Calculated properties

With LDA (VWN), we obtain for Ge₂SbGaTe₅ (space group P3m1) (P3m1 ordered phase, 10% dissimilar pairs) a DOS near EF (about ±0.4 eV) of 0.354 states/eV per atom.